{"compound": "Zn(C2H5)/W(110)", "method": "rev-vdW-DF2", "net atoms-in-molecules (AIM) charge of the adsorbate [e]": -0.01, "adsorption-induced work function change at a coverage of one adsorbate per 1.14 nm² [eV]": -0.10, "highest-frequency harmonic mode of the adsorbate [cm⁻¹]": 2995}
{"compound": "incoming O atom adsorbed on Ir(111) with 9.7 O per nm² already on the surface", "system": "1.03 nm² of surface per periodic cell", "method": "rev-vdW-DF2", "remark": "the search may have missed a lower arrangement of the layer", "net atoms-in-molecules (AIM) charge of the adsorbate [e]": -0.72, "adsorption-induced work function shift Δφ [eV]": 0.01, "highest-frequency harmonic mode of the adsorbate [cm⁻¹]": 510}
{"compound": "CH3CNCH3 adsorbed on Si-terminated MnP-type RhSi(011) (axes b < a < c)", "method": "rev-vdW-DF2", "net atoms-in-molecules (AIM) charge of the adsorbate [e]": -0.47, "adsorption-induced work function change at a coverage of one adsorbate per 1.58 nm² [eV]": -0.69, "highest-frequency harmonic mode of the adsorbate [cm⁻¹]": 3036}
{"compound": "Te(SiMe3)2 adsorbed on bare Cu(111)", "system": "coverage 0.67 per nm², intact", "method": "r2SCAN+rVV10", "net QTAIM charge of the adsorbate [e]": 0.21, "ΔWF on adsorption [eV]": -1.39}
{"compound": "InMe3 adsorbed on α-cristobalite SiO2(101) with 2.4 OSiMe3 and 2.4 OH per nm²", "system": "molecularly adsorbed at 0.61 per nm²", "method": "r2SCAN+rVV10", "remark": "distant slab atoms move, so it may depend on the cell's size; one of several forms of this termination", "net QTAIM charge of the adsorbate [e]": 0.01, "VL shift upon adsorption [eV]": 0.24}
{"compound": "NH3 on GaN(0001) with 0.75 Cl per top Ga atom", "system": "molecularly adsorbed at 0.95 per nm²", "method": "r2SCAN+rVV10", "remark": "distant slab atoms move, so it may depend on the cell's size; the slab has an unscreened polarization field; at best metastable, as a reacted form is lower in r2SCAN+rVV10", "net QTAIM charge of the adsorbate [e]": 0.13, "VL shift upon adsorption [eV]": -0.14}
{"compound": "GeCl4 adsorbed on Ru(0001), with a quarter layer of O in hcp hollows (2×2)", "system": "coverage 0.99 per nm², intact", "method": "r2SCAN+rVV10", "remark": "at best metastable, as a reacted form is lower in r2SCAN+rVV10", "net QTAIM charge of the adsorbate [e]": -0.02, "ΔWF on adsorption [eV]": -0.40}
{"compound": "AlH(CH3)2 on Al/Ni-terminated NiAl(110) with 7.5 preadsorbed Cl atoms/nm²", "system": "0.94 nm² of surface per periodic cell", "method": "rev-vdW-DF2", "remark": "the layer rearranges into a higher form than its reference, and a lower one may exist", "net atoms-in-molecules (AIM) charge of the adsorbate [e]": 0.30, "adsorption-induced work function shift Δφ [eV]": -0.15, "highest-frequency harmonic mode of the adsorbate [cm⁻¹]": 3016}